Calculated properties

1. NbV3CN3 [P3m1]: OFR2 D(E) averaged from about 0.2 eV below to about 0.2 eV above EF 0.440 states/eV per atom, spin polarisation in the vicinity of the Fermi level -19.66 %, largest local magnetic moment (spin contribution) 0.813 μ_B